{"compound": "CH3OH* dissociation to CH2OH* + H* on Br/Mo(110) with 6.2 Br atoms/nm²", "system": "1.12 nm² cell", "method": "harmonic transition-state theory on rev-vdW-DF2", "remark": "this method missed its lab check on clean surfaces' barriers", "log10 of the rate constant of the forward reaction in s⁻¹ at 200 °C": 2.9, "log10 of the rate constant of the forward reaction in s⁻¹ at 300 °C": 4.5, "log10 of the rate constant of the forward reaction in s⁻¹ at 400 °C": 5.7, "lg(k_rev/s⁻¹) at 300 °C, site-normalised, unit coverages": 4.0}
{"compound": "the reaction Me-amd* + NH3* → HMe-amd* + NH2* on Ru(0001)", "system": "HMe-amd: N,N'-dimethylacetamidine, Me-amd: N,N'-dimethylacetamidinate", "method": "harmonic transition-state theory on r2SCAN+rVV10//rev-vdW-DF2", "remark": "the same calculation in rev-vdW-DF2 missed its lab check on barriers", "log10 of the forward rate coefficient in s⁻¹ per surface site at 200 °C, for unit coverages of the reactants": 3.7, "log10 of the forward rate coefficient in s⁻¹ per surface site at 300 °C, for unit coverages of the reactants": 4.8, "log10 of the forward rate coefficient in s⁻¹ per surface site at 400 °C, for unit coverages of the reactants": 5.7, "lg(k_rev/s⁻¹) at 300 °C, site-normalised, unit coverages": 8.5}
{"compound": "reaction Mo((CH3)3CN)(NH)* → Mo((CH3)3CN)* + NH* on Mo/N-terminated β-Mo2N(001)", "method": "harmonic transition-state theory on optB88-vdW//rev-vdW-DF2", "remark": "the same calculation in rev-vdW-DF2 missed its lab check on barriers; the program warned about an electronic state", "log10 of the rate constant of the forward reaction in s⁻¹ at 200 °C": -3.1, "log10 of the rate constant of the forward reaction in s⁻¹ at 300 °C": -0.3, "log10 of the rate constant of the forward reaction in s⁻¹ at 400 °C": 1.7, "lg(k_rev/s⁻¹) at 300 °C, site-normalised, unit coverages": 7.3}
{"compound": "the reaction SiBr* + H* → HBr* + Si* on Si-terminated tetragonal MoSi2(112)", "method": "harmonic transition-state theory on optB88-vdW//rev-vdW-DF2", "remark": "the same calculation in rev-vdW-DF2 missed its lab check on barriers; the surface itself rearranges", "log10 of the forward rate coefficient in s⁻¹ per surface site at 200 °C, for unit coverages of the reactants": -0.4, "log10 of the forward rate coefficient in s⁻¹ per surface site at 300 °C, for unit coverages of the reactants": 2.0, "log10 of the forward rate coefficient in s⁻¹ per surface site at 400 °C, for unit coverages of the reactants": 3.6}
{"compound": "elementary step AlH(CH3)2* + CuCl* → AlH(CH3)2Cl* + Cu* on Al-terminated θ-CuAl2(001)", "method": "harmonic transition-state theory on rev-vdW-DF2", "remark": "this method missed its lab check on barriers; no saddle, as the path falls straight to the products", "log10 of the forward rate coefficient in s⁻¹ per surface site at 200 °C, for unit coverages of the reactants": 8.2, "log10 of the forward rate coefficient in s⁻¹ per surface site at 300 °C, for unit coverages of the reactants": 8.8, "log10 of the forward rate coefficient in s⁻¹ per surface site at 400 °C, for unit coverages of the reactants": 9.2}
{"compound": "the reaction SiCl* → Cl* + Si* on Cu(111)", "method": "harmonic transition-state theory on optB88-vdW//rev-vdW-DF2", "remark": "the same calculation in rev-vdW-DF2 missed its lab check on barriers", "log10 of the rate constant of the forward reaction in s⁻¹ at 200 °C": 6.6, "log10 of the rate constant of the forward reaction in s⁻¹ at 300 °C": 7.7, "log10 of the rate constant of the forward reaction in s⁻¹ at 400 °C": 8.4, "lg(k_rev/s⁻¹) at 300 °C, site-normalised, unit coverages": 10.1}
{"compound": "the reaction CH3NC(CH2)NCH3* → CH3NC(CH2)NCH2* + H* on Si-terminated NiSi2(111)", "method": "harmonic transition-state theory on rev-vdW-DF2", "remark": "this method missed its lab check on barriers; the barrier may be too low, as DFT didn't follow the whole path", "log10 of the rate constant of the forward reaction in s⁻¹ at 200 °C": 2.2, "log10 of the rate constant of the forward reaction in s⁻¹ at 300 °C": 4.1, "log10 of the rate constant of the forward reaction in s⁻¹ at 400 °C": 5.5, "lg(k_rev/s⁻¹) at 300 °C, site-normalised, unit coverages": 6.6}
{"compound": "dissociation of surface-bound cyclo[CH(CH2CH3)CH2CH2CH2CH2] into cyclo[C(CH2CH3)CH2CH2CH2CH2]* and H* on RuAl(100) terminated by Al", "method": "harmonic transition-state theory on rev-vdW-DF2", "remark": "this method missed its lab check on barriers", "log10 of the rate constant of the forward reaction in s⁻¹ at 200 °C": -3.4, "log10 of the rate constant of the forward reaction in s⁻¹ at 300 °C": -0.7, "log10 of the rate constant of the forward reaction in s⁻¹ at 400 °C": 1.2, "lg(k_rev/s⁻¹) at 300 °C, site-normalised, unit coverages": 1.2, "log₁₀ of the surface reaction probability per collision from the gas phase at 300 °C": -12.6}
{"compound": "reaction Ti(CH3)CpCl2* → TiCpCl2* + CH3* on Al-terminated Al3Ti(110)", "method": "harmonic transition-state theory on rev-vdW-DF2", "remark": "this method missed its lab check on barriers; the barrier may be far too high, as the path may not begin at the reactant's lowest pose; only an estimate, as no saddle converged", "log10 of the rate constant of the forward reaction in s⁻¹ at 200 °C": 8.2, "log10 of the rate constant of the forward reaction in s⁻¹ at 300 °C": 9.0, "log10 of the rate constant of the forward reaction in s⁻¹ at 400 °C": 9.5, "lg(k_rev/s⁻¹) at 300 °C, site-normalised, unit coverages": 2.4}
{"compound": "CCC* + C* formation from the star isomer of C4* on the (111) surface of iridium", "system": "star-C4: three bare carbon atoms around a fourth", "method": "harmonic transition-state theory on r2SCAN+rVV10//rev-vdW-DF2", "remark": "the same calculation in rev-vdW-DF2 missed its lab check on barriers", "log10 of the rate constant of the forward reaction in s⁻¹ at 200 °C": 6.0, "log10 of the rate constant of the forward reaction in s⁻¹ at 300 °C": 7.3, "log10 of the rate constant of the forward reaction in s⁻¹ at 400 °C": 8.2, "lg(k_rev/s⁻¹) at 300 °C, site-normalised, unit coverages": 2.4}
{"compound": "elementary step CH3NH* + * → CH3* + NH* on Ni(111)", "method": "harmonic transition-state theory on RPBE//rev-vdW-DF2", "log10 of the rate constant of the forward reaction in s⁻¹ at 200 °C": 0.0, "log10 of the rate constant of the forward reaction in s⁻¹ at 300 °C": 2.3, "log10 of the rate constant of the forward reaction in s⁻¹ at 400 °C": 3.9, "lg(k_rev/s⁻¹) at 300 °C, site-normalised, unit coverages": -0.2}
{"compound": "reaction SiCH3* + H* → CH4* + Si* on Si-terminated MnP-type RhSi(011) (axes b < a < c)", "method": "harmonic transition-state theory on optB88-vdW//rev-vdW-DF2", "remark": "the same calculation in rev-vdW-DF2 missed its lab check on barriers", "log10 of the forward rate coefficient in s⁻¹ per surface site at 200 °C, for unit coverages of the reactants": -6.2, "log10 of the forward rate coefficient in s⁻¹ per surface site at 300 °C, for unit coverages of the reactants": -2.9, "log10 of the forward rate coefficient in s⁻¹ per surface site at 400 °C, for unit coverages of the reactants": -0.5, "lg(k_rev/s⁻¹) at 300 °C, site-normalised, unit coverages": -4.1}